Simulation summary

Formula; Space group; Theory; Result
AgSi23O48; P1; DFT-HSE06; calculated smallest direct gap 2.22 eV
AlThSbO6; P-31c; DFT-HSE06; "calculated smallest direct gap 6.20 eV; mass density 7.05 g/cm^3; signed distance to the hull of all other phases (positive above) 11 meV per atom"
Zn2Ge2AsP3; No. 5; r²SCANh; "calculated smallest direct gap 2.01 eV; calculated SOC-corrected band gap 1.82 eV; mass density 4.51 g/cm^3; signed distance to the hull of all other phases (positive above) 4 meV per atom"
MgSiAsP; No. 24; DFT-HSE06; "calculated smallest direct gap 1.89 eV; calculated SOC-corrected band gap 1.87 eV"